rock-salt barium sulfide (110) (15.7 Å slab) was studied in HSE, where its conduction band minimum below the vacuum level equals 1.83 eV. Measurements on BaS (cubic, Fm-3m) find an electron affinity of 0.84 eV (800 K).